First-principles data

Task: estimate the HSE06 ΔSCF on r²SCAN+rVV10 geometries result for a surface Zr atom (bonded to 6 O, and to S of the adsorbate; 1.6 Å below the adsorbate-free surface's top heavy atom) beside intact adsorbed H2S on monoclinic ZrO<sub>2</sub>(-111) hydroxylated to 4.5 bridged OH groups/nm² (θ = 0.75 nm⁻²) (remark: its lab check passed, but had no case like this; its calibration, in a metal, may not carry over; at best metastable, as a reacted form is lower; less sure for a transition metal in a compound).
Answer: Zr 3d5/2 binding energy (referenced to the vacuum level of the adsorbate-free surface, calibrated to one measured line) 185.87 eV